Computed values

Tl2Ca2Pb2Mg3Ge4S16 (I-42d, #122) was studied in r²SCAN, where its largest eigenvalue of κ_lat (r2SCAN, phonon BTE, T = 300 K) equals 0.59 W m⁻¹ K⁻¹.
Ga4Sb3As (I-42m) was studied in Boltzmann equation in r2SCAN+rVV10, where its off-diagonal fraction κ_OD/κ_L at 300 K (BTE, r2SCAN) equals 1.00 %, its r2SCAN Boltzmann-transport lattice thermal conductivity anisotropy (highest/lowest direction) at 300 K equals 1.15, its worst-direction phonon thermal conductivity k_ph at 300 K (Boltzmann transport, r2SCAN) equals 19.94 W m⁻¹ K⁻¹, its ⟨Γ/ω⟩ (phonon BTE, r2SCAN, 300 K) equals 0.50 % and its direction-averaged lattice contribution to the thermal conductivity at 300 K from Boltzmann transport theory at the r2SCAN level equals 21.94 W m⁻¹ K⁻¹. Experimentally, GaAs0.25Sb0.75 (alloy, F-43m) has a thermal conductivity of 0.058 W/(cm K) (ceramic, 300 K, total, hot pressed).
ScSiTe3 (R-3, #148) (temperature: 600, bands: hse06, carriers: electrons, doping: 19) was studied in AMSET without the carriers' screening of phonons (r2SCAN's bands fitted to HSE06's, with spin-orbit coupling), where its S (AMSET, n_e = 10¹⁹ cm⁻³, T = 600 K) equals -450 μV K⁻¹, its peak n-type thermoelectric power factor S²σ at 600 K from AMSET equals 19.0 μW/(cm K²), its AMSET power factor at 600 K and optimal electron doping along the most favourable axis equals 28.5 μW/(cm K²), its AMSET n-type PF_best/PF_worst at 600 K and the optimal doping for the best axis equals 305.2 and its peak n-type ZT at 600 K with an assumed lattice thermal conductivity equals 0.81.
MgBeTe2 (Pna21) (temperature: 300) was studied in Boltzmann equation in the hybrid HSE06, where its average lattice thermal conductivity at 300 K (HSE06) equals 13.2 W m⁻¹ K⁻¹, its HSE06-BTE phonon thermal conductivity at 300 K, minimised over all directions equals 12.40 W m⁻¹ K⁻¹, its κ_ph anisotropy ratio (max/min, 300 K, HSE06-BTE) equals 1.12, its phonon ⟨Γ/ω⟩ at 300 K (HSE06, BTE) equals 0.44 % and its relative coherence contribution to the lattice thermal conductivity at 300 K (BTE, HSE06) equals 0.56 %.